Relaxed structures from a DFT study of randomly placed Ni atoms on Ru sites in RuAl (Pm-3m); 11.8 per 100 lattice sites, or 24% of the Ru sites

They can include metastable forms, forms that only their symmetry keeps from distorting, and reference structures, such as a clean host or a free molecule. Many lattices were held, and may come from another functional. Learned potentials proposed many of the starting structures, and made any amorphous part.

A periodic cell (106 Al, 25 Ni and 81 Ru atoms), relaxed in PBEsol with the lattice free:
212
Lattice="-0.0003 -11.8333 5.9043 2.9561 -5.9112 -11.7977 14.7904 2.9579 2.9507" pbc="T T T"
Ru 2.957 -5.886 -11.739
Al 4.447 -7.38 -10.308
Ru 8.869 -5.907 -8.865
Ru 11.843 -5.923 -8.857
Ni 2.945 -8.854 -8.821
Ru 5.882 -8.873 -8.825
Ru 2.903 -5.921 -8.769
Ru 5.88 -5.915 -8.762
Al 4.432 -13.303 -7.372
Al 4.433 -10.355 -7.385
Al 7.396 -10.363 -7.398
Al 10.336 -10.333 -7.378
Al 4.444 -7.391 -7.36
Al 7.403 -7.404 -7.394
Al 10.337 -7.402 -7.386
Al 13.322 -7.392 -7.371
Al 4.435 -4.451 -7.353
Al 7.394 -4.425 -7.371
Al 10.354 -4.444 -7.378
Al 13.306 -4.444 -7.37
Al 16.266 -4.437 -7.37
Ru 5.918 -14.773 -5.866
Ru 8.898 -11.873 -5.901
Ni 2.96 -11.8 -5.904
Ru 5.902 -11.792 -5.903
Ni 11.831 -11.829 -5.889
Ni 5.892 -8.867 -5.916
Ru 8.829 -8.885 -5.919
Ru 11.878 -8.909 -5.909
Ni 14.796 -8.869 -5.882
Ru 2.969 -8.834 -5.936
Ru 17.685 -8.828 -5.868
Ni 2.945 -5.932 -5.877
Ni 5.91 -5.907 -5.88
Ru 8.822 -5.876 -5.902
Ru 11.836 -5.927 -5.894
Ru 14.825 -5.916 -5.86
Ru 3 -3.039 -5.887
Ni 5.901 -2.971 -5.874
Ni 8.871 -2.966 -5.907
Ru 11.847 -2.971 -5.871
Ni 14.793 -2.975 -5.86
Ru 2.924 -14.731 -5.838
Al 4.444 -16.263 -4.386
Al 7.382 -16.266 -4.395
Al 10.35 -16.261 -4.414
Al 4.463 -13.296 -4.406
Al 7.379 -13.306 -4.408
Al 10.344 -13.312 -4.407
Al 13.312 -13.304 -4.412
Al 4.441 -10.351 -4.414
Al 7.405 -10.362 -4.425
Al 13.329 -10.358 -4.432
Al 16.264 -10.354 -4.418
Al 10.346 -10.342 -4.437
Al 4.443 -7.392 -4.438
Al 7.395 -7.401 -4.427
Al 10.348 -7.407 -4.432
Al 13.308 -7.396 -4.427
Al 16.282 -7.374 -4.415
Al 10.369 -4.452 -4.41
Al 1.485 -4.434 -4.409
Al 4.426 -4.449 -4.416
Al 7.383 -4.425 -4.418
Al 13.315 -4.444 -4.414
Al 16.243 -4.432 -4.403
Al 10.38 -1.469 -4.412
Al 13.302 -1.471 -4.419
Al 16.258 -1.489 -4.411
Ru 2.965 -11.866 -2.987
Ni 8.895 -11.845 -2.962
Ru 11.846 -11.822 -2.999
Ni 14.789 -11.815 -2.967
Ru 5.923 -8.865 -2.992
Ru 11.857 -8.884 -2.962
Ru 14.838 -8.871 -3
Ru 2.959 -8.842 -2.98
Ni 2.934 -5.915 -2.991
Ru 5.858 -5.895 -3.006
Ru 8.865 -5.927 -2.964
Ni 14.822 -5.921 -2.975
Ni 2.964 -2.967 -2.955
Ru 8.872 -2.955 -2.995
Ru 5.87 -2.912 -2.97
Ni 2.957 -14.801 -2.922
Ru 5.885 -14.788 -2.868
Ru 11.817 -14.776 -2.934
Ru 8.857 -14.749 -2.926
Ru 14.785 -14.748 -2.895
Ru 5.946 -11.827 -2.936
Ru 8.876 -8.911 -2.944
Ru 11.876 -5.918 -2.935
Ru 11.887 -2.955 -2.899
Ni 14.793 -2.972 -2.948
Al 4.435 -13.301 -1.466
Al 7.388 -13.317 -1.458
Al 10.376 -13.312 -1.471
Al 13.286 -13.312 -1.466
Al 16.284 -13.311 -1.456
Al 1.479 -10.361 -1.502
Al 4.441 -10.356 -1.481
Al 7.389 -10.357 -1.466
Al 10.371 -10.361 -1.479
Al 13.313 -10.351 -1.474
Al 16.26 -10.345 -1.465
Al 1.443 -7.403 -1.49
Al 4.455 -7.403 -1.479
Al 7.379 -7.389 -1.479
Al 10.36 -7.39 -1.48
Al 13.312 -7.406 -1.468
Al 16.283 -7.396 -1.474
Al 13.326 -4.454 -1.48
Al 1.463 -4.434 -1.481
Al 4.436 -4.436 -1.493
Al 7.395 -4.433 -1.495
Al 10.344 -4.449 -1.495
Al 16.262 -4.44 -1.488
Al 4.45 -1.461 -1.464
Al 7.415 -1.477 -1.485
Al 10.356 -1.468 -1.486
Al 1.468 -1.461 -1.448
Al 13.306 -1.443 -1.446
Ru 2.948 -5.921 -0.065
Ru 14.789 -5.912 -0.054
Ru 14.782 -2.952 -0.058
Ru 2.957 -11.869 -0.001
Ru 5.925 -11.868 0.044
Ru 8.877 -11.883 -0.035
Ru 14.829 -11.895 -0.035
Ru 11.845 -11.835 -0.008
Ru 2.942 -8.877 -0.022
Ru 5.913 -8.877 0.02
Ru 8.883 -8.879 -0.004
Ru 11.823 -8.863 0.019
Ru 14.796 -8.895 -0.021
Ru 5.905 -5.874 0.022
Ru 8.865 -5.915 0.009
Ru 11.828 -5.871 0.016
Ru 2.988 -2.958 -0.046
Ni 5.926 -2.946 -0.026
Ru 8.913 -2.95 -0.015
Ni 11.844 -2.944 0.003
Ru 2.977 0.009 0.005
Ru 5.939 0.011 -0.041
Ru 8.914 0.016 -0.007
Ni 11.843 0.011 0.025
Ru 14.802 0.003 0.011
Al 1.47 -13.323 1.469
Al 4.423 -13.308 1.476
Al 7.403 -13.317 1.474
Al 1.471 -10.359 1.484
Al 4.423 -10.361 1.474
Al 7.394 -10.36 1.473
Al 10.358 -10.365 1.482
Al 13.319 -10.371 1.477
Al 16.269 -10.377 1.471
Al 1.46 -7.395 1.475
Al 4.418 -7.399 1.469
Al 7.383 -7.391 1.478
Al 10.349 -7.369 1.499
Al 13.31 -7.378 1.473
Al 1.481 -4.444 1.461
Al 4.407 -4.444 1.46
Al 7.417 -4.431 1.465
Al 10.345 -4.439 1.489
Al 13.316 -4.437 1.472
Al 4.429 -1.466 1.478
Al 7.409 -1.477 1.457
Al 10.37 -1.479 1.462
Al 13.322 -1.467 1.468
Al 10.355 1.503 1.494
Al 13.326 1.5 1.506
Ru 14.813 -11.888 2.949
Ru 8.856 -11.829 2.94
Ru 14.792 -8.874 2.938
Ru 2.952 -5.918 2.941
Ru 5.91 -3.001 2.883
Ru 8.911 -2.959 2.944
Ru 14.743 -2.954 2.943
Ni 11.837 -2.947 2.942
Ru 11.842 -0.033 2.93
Ru 2.974 -11.871 2.957
Ni 5.911 -11.834 2.96
Ru 11.842 -11.823 3.013
Ru 2.954 -8.888 2.955
Ru 5.902 -8.883 2.985
Ru 8.855 -8.864 2.951
Ru 11.837 -8.857 2.963
Ni 5.91 -5.929 2.953
Ru 8.839 -5.912 3.009
Ru 11.821 -5.853 3.014
Ru 14.777 -5.924 2.958
Ru 14.805 0.007 2.99
Al 4.424 -10.351 4.439
Al 1.469 -10.343 4.449
Al 7.402 -10.35 4.427
Al 10.349 -10.325 4.432
Al 13.327 -10.343 4.441
Al 4.413 -7.395 4.425
Al 7.375 -7.406 4.423
Al 10.349 -7.391 4.437
Al 13.316 -7.403 4.437
Al 10.36 -4.428 4.442
Al 13.306 -4.418 4.441
Al 13.307 -1.47 4.42
Ni 5.907 -8.869 5.912
Ru 14.793 -8.872 5.917
Ru 8.848 -8.83 5.909
Ru 11.826 -8.847 5.929
Ni 11.815 -5.903 5.924
Ru 14.731 -5.898 5.927
Al 13.32 -7.396 7.408

A periodic cell (106 Al, 25 Ni and 81 Ru atoms), relaxed in PBEsol with the lattice free:
212
Lattice="-2.9588 5.9035 -11.8247 2.9588 -11.8048 -5.9114 -14.789 -2.9498 -0.0003" pbc="T T T"
Al -13.299 -7.365 -16.256
Al -10.34 -7.374 -16.267
Al -7.405 -7.368 -16.265
Al -4.453 -7.373 -16.279
Al -7.381 -4.425 -16.271
Al -4.445 -4.421 -16.258
Al -1.503 -4.433 -16.269
Ni -11.83 -8.853 -14.784
Ru -8.929 -8.842 -14.783
Ni -14.768 -5.896 -14.788
Ni -11.828 -5.889 -14.769
Ru -8.884 -5.851 -14.789
Ni -5.93 -5.9 -14.784
Ru -3.009 -5.944 -14.781
Ru 0.027 -5.84 -14.781
Ru -14.735 -3.02 -14.786
Ni -8.882 -2.957 -14.77
Ru -5.942 -2.989 -14.779
Ru -2.921 -2.972 -14.756
Ni -11.836 -2.949 -14.777
Al -10.343 -10.362 -13.288
Al -13.314 -10.329 -13.292
Al -13.297 -7.38 -13.326
Al -10.357 -7.375 -13.301
Al -7.418 -7.391 -13.304
Al -4.436 -7.402 -13.286
Al -1.474 -7.361 -13.295
Al -13.315 -4.444 -13.313
Al -10.368 -4.42 -13.3
Al -7.396 -4.429 -13.287
Al -4.426 -4.427 -13.282
Al -1.493 -4.446 -13.303
Al -16.27 -1.47 -13.336
Al -13.325 -1.456 -13.332
Al -10.351 -1.466 -13.318
Al -7.381 -1.464 -13.299
Al -4.422 -1.48 -13.296
Al -1.463 -1.488 -13.305
Al -7.391 1.484 -13.315
Al -4.422 1.46 -13.307
Ru -11.823 -8.856 -11.853
Ru -2.946 -8.913 -11.86
Ru -11.901 -5.903 -11.864
Ru -11.878 -2.95 -11.868
Ru -8.893 -2.943 -11.862
Ru -8.87 2.993 -11.871
Ru -8.881 -8.871 -11.817
Ru -5.92 -8.917 -11.827
Ru 0.003 -8.857 -11.82
Ni -14.789 -5.902 -11.835
Ru -8.888 -5.906 -11.829
Ru -5.925 -5.927 -11.847
Ru -2.966 -5.92 -11.81
Ru 0.007 -5.843 -11.826
Ni -14.777 -2.975 -11.847
Ru -5.904 -2.957 -11.819
Ru -2.878 -2.954 -11.77
Ru -14.805 -0.025 -11.841
Ru -11.839 -0.018 -11.842
Ru -8.867 0.014 -11.825
Ru -5.906 0.015 -11.817
Ru -2.898 -0.01 -11.822
Ru -14.791 2.941 -11.779
Ru -11.829 2.95 -11.838
Ru -5.918 2.956 -11.848
Ru -2.966 2.952 -11.844
Al -13.302 -10.305 -10.35
Al -4.435 -10.344 -10.352
Al -13.31 -4.44 -10.384
Al -10.374 -4.434 -10.363
Al -13.319 -1.468 -10.359
Al -10.354 -1.471 -10.359
Al -16.288 1.474 -10.352
Al -13.306 1.453 -10.355
Al -4.443 4.444 -10.362
Al -10.342 -10.34 -10.328
Al -7.402 -10.343 -10.329
Al -13.288 -7.386 -10.337
Al -10.368 -7.378 -10.332
Al -7.404 -7.391 -10.333
Al -4.439 -7.403 -10.341
Al -1.471 -7.368 -10.34
Al -7.401 -4.425 -10.345
Al -4.439 -4.437 -10.346
Al -1.475 -4.432 -10.322
Al -7.391 -1.466 -10.337
Al -4.427 -1.466 -10.348
Al -1.45 -1.486 -10.34
Al -10.357 1.486 -10.346
Al -7.393 1.491 -10.342
Al -4.423 1.474 -10.348
Al -1.483 1.479 -10.337
Ni -5.904 -11.811 -8.866
Ru -5.919 -8.909 -8.864
Ru -2.949 -8.865 -8.876
Ru 0.046 -8.846 -8.878
Ni -14.779 -5.884 -8.862
Ru -5.921 -5.903 -8.864
Ru 0.006 -5.837 -8.859
Ru -14.73 -3.015 -8.927
Ni -11.845 -2.969 -8.888
Ru -8.917 -2.952 -8.881
Ru -5.88 -2.936 -8.861
Ru -14.799 0.01 -8.871
Ru -11.835 -0.046 -8.866
Ru -2.936 -0.04 -8.869
Ru -8.857 3.013 -8.884
Ni -5.918 2.959 -8.877
Ru -2.989 2.974 -8.871
Ni -11.823 -11.786 -8.841
Ru -8.845 -11.811 -8.85
Ru -11.827 -8.877 -8.807
Ru -8.881 -8.854 -8.833
Ru -11.893 -5.862 -8.805
Ru -8.9 -5.895 -8.823
Ru -2.963 -5.863 -8.819
Ni -2.927 -2.954 -8.847
Ru -8.872 0.017 -8.833
Ru -5.907 0.036 -8.822
Al -10.331 -13.269 -7.374
Al -10.327 -10.331 -7.363
Al -7.41 -10.312 -7.35
Al -4.425 -10.307 -7.385
Al -1.481 -10.315 -7.404
Al 1.468 -10.326 -7.381
Al -13.308 -7.37 -7.371
Al -10.367 -7.361 -7.375
Al -7.39 -7.376 -7.382
Al -4.443 -7.386 -7.391
Al -1.469 -7.372 -7.399
Al 1.466 -7.362 -7.381
Al -13.309 -4.416 -7.379
Al -10.364 -4.415 -7.391
Al -7.391 -4.403 -7.393
Al -4.451 -4.419 -7.378
Al -1.467 -4.411 -7.401
Al -13.313 -1.482 -7.396
Al -10.362 -1.499 -7.418
Al -7.399 -1.481 -7.396
Al -4.426 -1.48 -7.381
Al -1.461 -1.477 -7.397
Al -10.372 1.483 -7.413
Al -7.401 1.477 -7.399
Al -4.41 1.468 -7.397
Al -1.468 1.465 -7.395
Ru -11.829 -14.725 -5.909
Ru -11.828 -11.758 -5.906
Ru -5.872 -11.787 -5.936
Ni -2.966 -11.801 -5.939
Ru -0.058 -11.807 -5.913
Ni -11.833 -8.838 -5.89
Ru -5.925 -8.837 -5.867
Ru -2.956 -8.844 -5.905
Ru 0.006 -8.829 -5.909
Ni -11.863 -5.877 -5.932
Ni -8.886 -5.889 -5.912
Ru -5.912 -5.884 -5.91
Ni -2.944 -5.891 -5.914
Ru 0.009 -5.832 -5.913
Ru -14.727 -3.005 -5.931
Ni -11.824 -2.972 -5.915
Ru -2.908 -2.994 -5.909
Ni -0.003 -2.952 -5.911
Ru -8.929 -2.943 -5.915
Ru -5.911 -2.903 -5.868
Ru -11.779 -0.061 -5.902
Ru -14.774 -0.016 -5.874
Ni -8.881 -0.017 -5.91
Ni -5.931 -0.008 -5.9
Ru -2.968 -0.026 -5.918
Ru -8.863 -11.785 -5.836
Ru -8.924 -8.778 -5.83
Al -7.422 -1.467 -4.457
Al -10.338 -10.341 -4.422
Al -7.39 -10.303 -4.425
Al -13.311 -7.382 -4.434
Al -10.385 -7.351 -4.445
Al -7.37 -7.366 -4.422
Al -4.429 -7.369 -4.433
Al -1.47 -7.383 -4.419
Al 1.464 -7.376 -4.433
Al -13.312 -4.414 -4.426
Al -10.351 -4.425 -4.438
Al -7.392 -4.417 -4.447
Al -4.442 -4.42 -4.43
Al -1.476 -4.444 -4.421
Al -13.304 -1.468 -4.415
Al -10.333 -1.475 -4.405
Al -4.427 -1.485 -4.428
Al -1.482 -1.449 -4.436
Al -4.432 1.463 -4.427
Al -1.477 1.458 -4.443
Ru -11.847 -5.921 -3.038
Ru -8.869 -5.929 -3.017
Ru -5.912 -5.894 -2.962
Ru -2.96 -5.873 -2.987
Ru 0.02 -5.908 -2.962
Ni -2.949 -2.961 -2.977
Ru -14.791 -2.907 -2.961
Ru -11.821 -2.947 -2.981
Ru -8.841 -2.924 -2.967
Ni -5.917 -2.94 -2.963
Ru -0.043 -2.934 -3.003
Ru -5.974 -0.056 -2.97
Ru -2.986 -0.033 -2.956
Al -13.315 -4.415 -1.497
Al -10.359 -4.438 -1.499
Al -7.399 -4.437 -1.488
Al -10.356 -1.482 -1.456
Al -7.408 -1.479 -1.476
Al -4.436 -1.487 -1.502
Al -1.479 -1.45 -1.477

A periodic cell (106 Al, 25 Ni and 81 Ru atoms), relaxed in PBEsol with the lattice free:
212
Lattice="0.0014 -5.8994 11.8063 -8.8771 8.85 5.9026 -11.8334 -8.8469 -2.9518" pbc="T T T"
Al -13.306 -7.361 -1.472
Al -10.353 -7.366 -1.462
Ru -14.746 -5.9 -0.044
Ni -11.834 -5.901 0.024
Ru -8.921 -5.877 0.049
Ru -8.883 -2.899 0.01
Ru -5.91 -2.87 0.002
Ru -11.839 -8.799 0.052
Al -13.317 -7.377 1.475
Al -10.364 -7.352 1.491
Al -16.251 -4.422 1.465
Al -13.333 -4.421 1.474
Al -10.365 -4.422 1.499
Al -7.386 -4.406 1.468
Al -4.441 -4.415 1.48
Al -13.314 -1.484 1.478
Al -10.383 -1.485 1.5
Al -7.405 -1.462 1.487
Al -4.424 -1.475 1.499
Al -1.462 -1.478 1.489
Al -4.422 1.465 1.498
Ni -11.827 -8.815 2.944
Ru -14.792 -5.964 2.937
Ni -8.886 -5.895 2.947
Ru -2.941 -2.965 2.949
Ni -14.791 0.016 2.935
Ru -8.889 0.049 2.888
Ru -2.952 -0.002 2.945
Ni -8.89 2.951 2.946
Ru -8.901 -8.798 2.956
Ni -11.861 -5.915 2.95
Ru -5.919 -5.894 2.955
Ru -17.735 -2.963 2.951
Ru -11.847 -3.002 3.002
Ru -8.887 -2.981 2.962
Ru -14.797 -2.933 2.957
Ru -5.923 -2.948 2.964
Ru -17.733 -0.001 2.953
Ru -11.875 0.043 2.97
Ru -5.919 0.004 2.964
Ru -5.937 2.951 2.998
Al -13.309 -10.339 4.442
Al -10.348 -10.342 4.425
Al -13.326 -7.387 4.423
Al -10.352 -7.352 4.42
Al -7.379 -7.36 4.432
Al -16.259 -4.434 4.427
Al -13.353 -4.421 4.439
Al -10.347 -4.427 4.43
Al -7.39 -4.418 4.446
Al -4.419 -4.421 4.441
Al -19.241 -1.457 4.433
Al -16.264 -1.461 4.434
Al -13.313 -1.472 4.432
Al -10.359 -1.459 4.42
Al -7.423 -1.474 4.417
Al -4.431 -1.473 4.421
Al -1.47 -1.471 4.434
Al -16.274 1.489 4.436
Al -13.312 1.491 4.434
Al -10.357 1.477 4.415
Al -7.403 1.466 4.417
Al -4.439 1.466 4.416
Al -13.321 4.435 4.427
Al -10.355 4.426 4.418
Al -7.405 4.437 4.428
Ru -11.828 -8.852 5.833
Ru -11.844 -5.865 5.841
Ru -11.821 -11.85 5.948
Ru -14.806 -8.855 5.851
Ru -8.865 -8.851 5.884
Ru -14.805 -5.906 5.925
Ru -8.875 -5.891 5.883
Ru -5.897 -5.891 5.945
Ru -17.753 -2.955 5.889
Ru -14.772 -2.942 5.92
Ni -11.83 -2.935 5.913
Ru -8.917 -2.945 5.938
Ru -5.921 -2.908 5.915
Ru -2.952 -2.888 5.914
Ru -17.752 0.019 5.92
Ru -14.776 0.008 5.876
Ru -11.837 0.022 5.931
Ru -8.854 0.009 5.893
Ni -5.918 0.005 5.885
Ni -2.966 0.01 5.89
Ni -5.925 2.931 5.89
Ru -14.761 2.972 5.888
Ni -11.814 2.953 5.889
Ru -8.88 2.952 5.862
Ru -11.843 5.899 5.903
Ru -8.882 5.915 5.899
Al -16.295 -7.384 7.346
Al -13.314 -10.321 7.358
Al -10.341 -10.313 7.37
Al -13.306 -7.388 7.355
Al -10.358 -7.369 7.366
Al -7.401 -7.364 7.379
Al -4.408 -7.371 7.38
Al -16.278 -4.434 7.376
Al -13.308 -4.426 7.375
Al -10.358 -4.433 7.375
Al -7.405 -4.417 7.373
Al -4.414 -4.416 7.386
Al -1.485 -4.419 7.405
Al -19.226 -1.474 7.383
Al -16.262 -1.469 7.385
Al -13.314 -1.469 7.384
Al -10.352 -1.456 7.372
Al -7.427 -1.493 7.388
Al -4.445 -1.491 7.392
Al -16.253 1.488 7.373
Al -13.323 1.48 7.379
Al -10.337 1.47 7.357
Al -7.414 1.473 7.351
Al -4.458 1.47 7.366
Al -10.341 4.435 7.366
Al -7.413 4.434 7.355
Ru -11.874 -14.674 8.842
Ru -14.797 -8.855 8.829
Ru -11.843 -8.907 8.837
Ru -5.91 -8.814 8.848
Ru -17.78 -5.905 8.834
Ru -11.849 -5.898 8.83
Ru -11.792 -2.908 8.821
Ni -11.825 0.007 8.839
Ru -5.95 -0.013 8.779
Ru -11.78 2.91 8.808
Ni -8.886 2.945 8.819
Ru -5.978 2.949 8.798
Ni -11.842 -11.804 8.854
Ru -8.89 -11.795 8.873
Ru -8.872 -8.824 8.86
Ni -14.794 -5.914 8.855
Ni -5.912 -5.898 8.882
Ru -2.949 -5.915 8.919
Ru -8.831 -5.848 8.907
Ru -14.769 -2.995 8.888
Ni -8.889 -2.953 8.879
Ru -5.959 -3.007 8.867
Ru -2.963 -2.965 8.923
Ru -17.744 -2.944 8.854
Ru -14.77 -0.001 8.861
Ru -8.914 0.006 8.857
Ru -8.866 5.872 8.876
Al -13.308 -10.328 10.315
Al -10.35 -10.32 10.33
Al -7.39 -10.303 10.336
Al -16.276 -7.374 10.316
Al -13.301 -7.384 10.316
Al -10.376 -7.376 10.318
Al -7.391 -7.353 10.342
Al -4.429 -7.377 10.327
Al -19.229 -4.425 10.332
Al -16.28 -4.432 10.317
Al -13.287 -4.432 10.325
Al -10.377 -4.426 10.334
Al -4.435 -4.446 10.342
Al -16.255 -1.481 10.325
Al -13.308 -1.478 10.323
Al -10.349 -1.476 10.343
Al -7.398 -1.489 10.339
Al -4.466 -1.478 10.311
Al -13.299 1.489 10.33
Al -10.346 1.486 10.328
Al -7.407 1.472 10.307
Al -10.351 4.421 10.333
Al -7.405 4.417 10.331
Al -7.383 -4.438 10.365
Al -1.498 -4.414 10.353
Ru -11.83 -8.905 11.814
Ru -14.787 -8.836 11.783
Ru -17.776 -5.898 11.795
Ru -14.798 -5.862 11.786
Ru -11.827 -5.913 11.812
Ni -8.881 -5.885 11.804
Ni -5.872 -5.901 11.817
Ni -2.954 -5.896 11.813
Ni -14.783 -2.965 11.809
Ru -8.876 -2.999 11.827
Ru -5.874 -3.025 11.823
Ni -2.951 -2.963 11.82
Ru -17.721 -2.949 11.816
Ru -11.852 -2.945 11.833
Ru -14.785 -0.01 11.804
Ru -11.838 -0.001 11.772
Ru -8.877 0.037 11.796
Ru -5.91 -0.006 11.79
Ru -11.771 2.961 11.815
Ni -8.872 2.956 11.817
Ru -8.883 5.883 11.82
Al -16.262 -7.368 13.27
Al -19.207 -4.428 13.292
Al -16.274 -4.428 13.284
Al -13.313 -4.438 13.264
Al -10.383 -4.42 13.284
Al -7.379 -4.43 13.285
Al -16.267 -1.467 13.29
Al -13.315 -1.465 13.271
Al -10.348 -1.47 13.27
Al -7.389 -1.481 13.263
Al -4.444 -1.472 13.285
Al -10.353 1.473 13.288
Al -7.404 1.479 13.275
Ru -14.749 -2.98 14.716
Ru -8.872 0 14.742
Ni -11.836 -2.954 14.764
Ru -11.825 -0.047 14.76
Ru -5.932 -0.003 14.763
Ni -8.889 2.951 14.781
Al -10.346 1.459 16.238
Al -7.405 1.481 16.244
